Computed values

Q: What does HSE06//r2SCAN+rVV10 give for the reaction 1/2 O2(g) → O(surface) on O-modified H:Si₀.₅Ge₀.₅(100)-(2×1) (3.3 O adsorbed per nm², initially one H per dimer atom) (periodic surface cell, 1.23 nm² in area) (remark: r2SCAN+rVV10 missed its lab check on metals; a rebuilt layer, which a real surface needn't reach; one random arrangement of the alloy)?
A: The mean reaction energy (from zero up to this coverage) is -3.64 eV and the mean reaction energy (from 1.6 per nm² up to this coverage) is -3.80 eV.

Q: What does DD-PBE0 give for self-trapped holes (a peroxide at charge +2) in amorphous In-Zn oxide (In:Zn = 2:1) (on atoms within a few Å of an O site at the top of the valence band, originally bonded to In at 2.02 Å, In at 2.03 Å, Zn at 2.34 Å, Fermi level at the conduction band minimum, against the perfect film) (remark: a learned potential made the glass; not checked against measurements, and a related check on crystals missed; one site in one model; includes a lasting rearrangement of the glass)?
A: The formation energy (charge +2) is 2.72 eV.

Q: What does B2GP-PLYP-D3(BJ)//ωB97X-D3(BJ) give for gaseous IrI3 (name: iridium triiodide) (remark: not checked against measurements; includes a large, rough spin-orbit shift; a ground state's spin is unsure)?
A: The vertical ionization energy is 8.00 eV.

Task: estimate the B2GP-PLYP-D3(BJ)//ωB97X-D3(BJ) result for the gas-phase dissociative electron attachment e⁻ + Mg(NH2)(OiPr) → Mg(OiPr)⁻ + NH2 (remark: not checked against measurements).
Answer: thermochemical threshold energy at 0 K 2.34 eV